compound	functional	remark	mass density [g/cm^3]	elastic modulus (E) [GPa]	mean number of nearest neighbours around a cation	mean bond distance [Å]	per-atom formation energy [eV per atom]
a-ZTO (Zn:Sn = 74:26)	r2SCAN+rVV10	a learned potential made the glass	6.034	107	4.70	2.020	-1.62
a-Si-Al-B-O (cation ratio Si:Al:B = 63:23:14)	r2SCAN+rVV10	a learned potential made the glass	2.326	71.9	3.91	1.627	-2.93